| crystal | space group | functional | remark | excess enthalpy over a mechanical mixture of R3 Sc<sub>2</sub>BiAlO<sub>6</sub> and R3 Ti<sub>2</sub>BiAlO<sub>6</sub> [meV per atom] |
|---|---|---|---|---|
| AlBiO<sub>6</sub>ScTi | R3, rhombohedral | PBE | doubtful: it includes the strain energy of another functional's geometry | 13.05 |